[rVV10] BiSb3Se2Te4 (space group Pm): energy of formation = -0.21 eV/atom
[r2SCAN] ZnHg2Te3 (space group I2_12_12_1): mean distance from Hg to its 4 nearest neighbours = 2.870 Å